When SiHCl$_3$(ads) → SiHCl$_2$(ads) + Cl(ads) on Si-terminated NbSi$_2$(10$\bar{1}$2), CH$_3$O-precovered at 3.9 nm⁻² (1.53 nm² cell) is calculated with r2SCAN+rVV10//rev-vdW-DF2 (remark: the same calculation in rev-vdW-DF2 missed its lab check on clean surfaces' barriers; it may split as it lands; the path may rise further; only an estimate, as no saddle converged), the forward barrier E$_a$,fwd, referenced to the adsorbed reactant is 0.47 eV. When the splitting of surface-bound AlCl₃ into adsorbed AlCl₂ and one chlorine adatom on the aluminum-terminated (100) face of RuAl precovered with 13.0 fluorine atoms per square nanometer (slab cell with a surface area of 1.07 nm²) is calculated with rev-vdW-DF2 (remark: this method missed its lab check on clean surfaces' barriers; the surface itself rearranges; the layer rearranges into a higher form than its reference, and a lower one may exist; the barrier may be too high, as the path starts above the reactants' lowest state; the saddle has no imaginary mode on a rigid slab), the forward barrier E$_a$,fwd, referenced to the adsorbed reactant is 0.37 eV. We ran RPBE//rev-vdW-DF2 on HF(ads) → F(ads) + H(ads) on Ru(0001) with 11.8 F atoms per nm² preadsorbed (1.02 nm² cell) (remark: an adsorbed state may be short-lived) and found that its forward barrier E$_a$,fwd, referenced to the adsorbed reactant is 1.78 eV. We ran optB88-vdW//rev-vdW-DF2 on the reaction SiCl2* → SiCl* + Cl* on Co/Si-terminated CoSi2(110) (remark: the same calculation in rev-vdW-DF2 missed its lab check) and found that its forward barrier E$_a$,fwd, referenced to the adsorbed reactant is 0.47 eV and its E$_{TS}$ relative to the gas-phase reactant is -1.68 eV. When the surface reaction cyclo[CCH$_2$CH$_2$CHCHCHCH$_2$CH](ads) → cyclo[CCH$_2$CH$_2$CCHCH$_2$CHCH](ads) + H(ads) on Ir(100) is calculated with RPBE//rev-vdW-DF2, the forward barrier E$_a$,fwd, referenced to the adsorbed reactant is 0.59 eV. When the reaction tmeda* → CH3N(CH2)CH2CH2N(CH3)CH3* + H* on Al-terminated NiAl(100) (tmeda: tetramethylethylenediamine) is calculated with r2SCAN+rVV10//rev-vdW-DF2 (remark: the same calculation in rev-vdW-DF2 missed its lab check), the forward barrier E$_a$,fwd, referenced to the adsorbed reactant is 1.26 eV and the E$_{TS}$ relative to the gas-phase reactant is -0.62 eV. We ran r2SCAN+rVV10//rev-vdW-DF2 on the surface reaction H$_2$(ad) → 2 H(ad) on Mo(321) with coadsorbed (CH$_3$)$_3$CN (3.0 nm⁻²) (1.67 nm² cell) (remark: the same calculation in rev-vdW-DF2 missed its lab check on clean surfaces' barriers; the layer rearranges into a higher form than its reference, and a lower one may exist; an adsorbed state may be short-lived; it may split as it lands; the layer has a lower arrangement that the search missed; the search may have missed a lower arrangement of the layer; the top lies below the separated reactants or products) and found that its forward barrier E$_a$,fwd, referenced to the adsorbed reactant is -0.01 eV. We ran optB88-vdW//rev-vdW-DF2 on the reaction Hf(HI)NI* → HfNI* + HI* on Hf/N-terminated HfN(100) (remark: the same calculation in rev-vdW-DF2 missed its lab check; a lower path, on which other bonds change too, may exist; freeing the products takes more than this barrier; the saddle is mainly another motion than the bond's breaking; a reactant or product has no intact minimum) and found that its forward barrier E$_a$,fwd, referenced to the adsorbed reactant is 0.29 eV. We ran r2SCAN+rVV10//rev-vdW-DF2 on the CHCC* → CCC* + H* step on Al-terminated D0₂₃-ZrAl$_3$(110) (remark: the same calculation in rev-vdW-DF2 missed its lab check) and found that its forward barrier E$_a$,fwd, referenced to the adsorbed reactant is 1.13 eV. When the reaction chd* → cyclo[CH2CHCHCHCHCH]* + H* on Rh(111) precovered with 2.5 Me-amd per nm² (1.57 nm² cell, Me-amd: N,N'-dimethylacetamidinate, chd: 1,3-cyclohexadiene) is calculated with rev-vdW-DF2 (remark: this method missed its lab check on clean surfaces' barriers), the forward barrier E$_a$,fwd, referenced to the adsorbed reactant is 0.33 eV. We ran r2SCAN+rVV10//rev-vdW-DF2 on SiH$_2$I$_2$* → SiHI$_2$* + H* over RuSi(110) in the CsCl structure type, Ru/Si-terminated, carrying 2.1 TMM/nm² (0.97 nm² cell, tmm: trimethylenemethane) (remark: the same calculation in rev-vdW-DF2 missed its lab check on clean surfaces' barriers; the surface itself rearranges; the layer rearranges into a higher form than its reference, and a lower one may exist; it may split as it lands; the barrier may be too low, as DFT didn't follow the whole path) and found that its forward barrier E$_a$,fwd, referenced to the adsorbed reactant is 0.13 eV. We ran r2SCAN+rVV10//rev-vdW-DF2 on the reaction CH3CHCH* → CH2CHCH* + H* on Si-terminated Mo5Si3(110) (remark: the same calculation in rev-vdW-DF2 missed its lab check; a much lower path may exist) and found that its forward barrier E$_a$,fwd, referenced to the adsorbed reactant is 1.11 eV.